{"formula": "ordered Hf0.5Zr0.5O2", "sg": "Cmmm, no. 65", "case": "interstitial Pd atom", "xc": "r²SCAN", "shortest Pd–O bond length, q = +2 [angstrom]": 1.98, "shortest Pd–O bond length, q = 0 [angstrom]": 2.20, "shortest Pd–O bond length, q = -2 [angstrom]": 2.23}